DFT results

Task: estimate the DFT-r2SCAN result for t-zirconia (+3% [100]/[001] shear strain).
Answer: mean nearest-neighbour distance 2.070 Å, minimum first-shell distance around Zr 2.068 Å and longest Zr bond length in the first coordination shell 2.078 Å

Q: What does DFT-r2SCAN give for Ag2HgGeSe2Te2 (Fmm2) (on the lattice of Ag2HgSnSe2Te2)?
A: The mean nearest-neighbour distance is 2.596 Å and the ⟨d⟩ from the Ge site to its 4 NNs is 2.533 Å.

Q: What does DFT-r2SCAN give for AlBN2 (P-4m2) (+0.75% [100]/[001] shear strain)?
A: The mean nearest-neighbour distance is 1.691 Å, the minimum first-shell distance around B is 1.642 Å and the longest B bond length in the first coordination shell is 1.656 Å.

Q: What does DFT-r2SCAN give for ScYAs2 (R-3m) (in the YScSb2 lattice)?
A: The mean nearest-neighbour distance is 3.001 Å and the ⟨d⟩ from the As site to its 6 NNs is 3.027 Å.

Task: estimate the DFT-r2SCAN result for B2 cobalt monosilicide ((001)-plane biaxial strain: -2.25%, cell clamped out of plane).
Answer: mean nearest-neighbour distance 2.357 Å, minimum first-shell distance around Co 2.357 Å and longest Co bond length in the first coordination shell 2.357 Å

Task: estimate the DFT-r2SCAN result for CdK2SiTe4 (I-42m) (+1.2% [110]/[001] shear strain).
Answer: mean nearest-neighbour distance 2.844 Å, minimum first-shell distance around Cd 2.871 Å and longest Cd bond length in the first coordination shell 2.873 Å

Q: What does DFT-r2SCAN give for ordered Cd0.2Zn0.8Se0.8Te0.2 (Cm) (in the MgZn4Se4Te lattice)?
A: The mean nearest-neighbour distance is 2.475 Å and the ⟨d⟩ from the Cd site to its 4 NNs is 2.631 Å.

Task: estimate the r2SCAN+D3(BJ) result for black phosphorus (Cmce) (+3% [100]/[001] shear strain).
Answer: mean nearest-neighbour distance 2.201 Å, minimum first-shell distance around P 2.201 Å and longest P bond length in the first coordination shell 2.246 Å

Task: estimate the DFT-PBEsol result for ordered Sc0.25Ga0.5Al0.25N (P2/m) (in the ScIn2AlN4 lattice).
Answer: mean nearest-neighbour distance 2.144 Å and ⟨d⟩ from the Ga site to its 6 NNs 2.237 Å

Q: What does DFT-r2SCAN give for V5Sc (Cmmm) (in the ScMo5 lattice)?
A: The mean nearest-neighbour distance is 2.635 Å and the average first-shell bond length around the V site is 2.883 Å.

Task: estimate the r2SCAN+rVV10 result for MoZrSe4 (P-6m2) (in the TiMoSe4 lattice).
Answer: mean nearest-neighbour distance 2.588 Å and ⟨d⟩ from the Zr site to its 6 NNs 2.633 Å

Task: estimate the DFT-PBEsol result for CuHg2GaTe3S (Cm) (+3.6% biaxial strain in the (001) plane, other dimensions held).
Answer: mean nearest-neighbour distance 2.538 Å, minimum first-shell distance around Te 2.623 Å and longest Te bond length in the first coordination shell 2.860 Å

Task: estimate the DFT-PBEsol result for Rh2CaGeP (I4mm) (in the BaRh2GeP lattice).
Answer: mean nearest-neighbour distance 2.533 Å and ⟨d⟩ from the Ca site to its 20 NNs 3.642 Å

Task: estimate the DFT-r2SCAN result for HfSH2 (Pmn21) (in the HfSeH2 lattice).
Answer: mean nearest-neighbour distance 2.126 Å and ⟨d⟩ from the S site to its 14 NNs 2.856 Å

Q: What does DFT-r2SCAN give for Ca2BaF6 (Immm) (in the BaPb2F6 lattice)?
A: The mean nearest-neighbour distance is 2.511 Å and the ⟨d⟩ from the Ca site to its 8 NNs is 2.546 Å.

Q: What does DFT-r2SCAN give for InCuZnMgS4 (I-4) (+2.25% [001]/[110] shear strain)?
A: The mean nearest-neighbour distance is 2.355 Å, the minimum first-shell distance around S is 2.314 Å and the longest S bond length in the first coordination shell is 2.485 Å.

Task: estimate the DFT-r2SCAN result for titanite-type CaGe2O5 (C2/c) (+2% biaxial strain in the (001) plane, other dimensions held).
Answer: mean nearest-neighbour distance 1.851 Å, minimum first-shell distance around Ca 2.321 Å and longest Ca bond length in the first coordination shell 2.504 Å

Q: What does DFT-r2SCAN give for rock-salt TiC (Fm-3m) (+1.5% uniaxial strain along [001], other dimensions held)?
A: The mean nearest-neighbour distance is 2.164 Å, the minimum first-shell distance around C is 2.164 Å and the longest C bond length in the first coordination shell is 2.196 Å.

Task: estimate the DFT-r2SCAN result for Al2CuZr2 (P4/mbm) (in the Zr2AuAl2 lattice).
Answer: mean nearest-neighbour distance 2.655 Å and ⟨d⟩ from the Cu site to its 4 NNs 2.543 Å

Task: estimate the DFT-PBEsol result for nickel monosilicide (C2/m) (in the PtSi lattice).
Answer: mean nearest-neighbour distance 2.370 Å and ⟨d⟩ from the Ni site to its 4 NNs 2.380 Å

Task: estimate the DFT-r2SCAN result for RuMoVTi (F-43m) (in the TiVMoCo lattice).
Answer: mean nearest-neighbour distance 2.597 Å and ⟨d⟩ from the Ru site to its 8 NNs 2.597 Å

Task: estimate the DFT-PBEsol result for Cs2Bi2O5 (P1) (-2.25% uniaxial strain along [100], other dimensions held).
Answer: mean nearest-neighbour distance 2.257 Å and minimum first-shell distance around Cs 2.827 Å

Q: What does DFT-PBEsol give for Ac4Se3STe2 (Cm) (+1% uniaxial strain along [010], other dimensions held)?
A: The mean nearest-neighbour distance is 3.077 Å, the minimum first-shell distance around S is 2.941 Å and the longest S bond length in the first coordination shell is 3.009 Å.

Task: estimate the DFT-r2SCAN result for RuPdSrGe2 (I-4m2) (in the SrNiRuGe2 lattice).
Answer: mean nearest-neighbour distance 2.598 Å and ⟨d⟩ from the Pd site to its 4 NNs 2.441 Å